DFT results

At the transition-state theory on RPBE//r2SCAN+rVV10 level, the etch step (*O)3GeF + HCl(g) → (*O)2GeClF + *OH (HCl breaking the Ge-O back bond; Ge in place of the reacting Si atom) on low-cristobalite SiO2(101) carrying 4.9 single silanol (≡Si–OH) sites per nm² (in-plane cell area of 1.63 nm²) (remark: r2SCAN+rVV10 missed its lab check on barriers) shows a log10 of the rate of crossing the barrier in s⁻¹ (from the gas at 1 Torr, per free site, 25 °C) of -14.7, a log10 of the rate of crossing the barrier in s⁻¹ (from the gas at 1 Torr, per free site, 250 °C) of -7.4 and a log10 of the rate of crossing the barrier in s⁻¹ (from the gas at 1 Torr, per free site, 600 °C) of -3.4. According to transition-state theory on rev-vdW-DF2//r2SCAN+rVV10, the reaction Ge2H6(g) → Ge2H5* + H* (dissociative adsorption) at neighbouring atoms of two dimers in one row (bare Si and bare Si) on hydrogen-passivated (2×1) reconstruction of the silicon (001) surface, outside the reaction site (surface supercell of 2.36 nm²) (remark: r2SCAN+rVV10 missed its lab check on barriers; the saddle may be that of another motion) has a log10 of the rate of crossing the barrier in s⁻¹ (from the gas at 1 Torr, per free site, 600 °C) of 4.4, a log10 of the rate of crossing the barrier in s⁻¹ (from the gas at 1 Torr, per free site, 800 °C) of 3.9 and a log10 of the rate of crossing the barrier in s⁻¹ (from the gas at 1 Torr, per free site, 1000 °C) of 3.6. At the transition-state theory on r2SCAN+rVV10 level, the etch step (*Ge)(*Si)SiCl2 + HCl(g) → (*Ge)SiCl3 + *SiH (HCl breaking the Si-Si back bond; once the site has reacted with 1 Cl2) on (100)-(2×1) Si0.5Ge0.5 with one Cl on each dimer atom (cell area 1.22 nm²) (remark: this method missed its lab check on barriers; includes the strain of a crowded layer; one random arrangement of the alloy) shows a log10 of the rate of crossing the barrier in s⁻¹ (from the gas at 1 Torr, per free site, 25 °C) of -21.8, a log10 of the rate of crossing the barrier in s⁻¹ (from the gas at 1 Torr, per free site, 250 °C) of -11.4, a log10 of the rate of crossing the barrier in s⁻¹ (from the gas at 1 Torr, per free site, 600 °C) of -5.7, a log10 of the rate constant of crossing the barrier in s⁻¹ (from the adsorbed state, 25 °C) of -15.4 and a log10 of the rate constant of crossing the barrier in s⁻¹ (from the adsorbed state, 250 °C) of -4.1.